Calculated properties

Crystal, Theory, Interface energy [J/m²]
"CoSi₂/Si (111) stack, with H segregation", r²SCAN, 0.87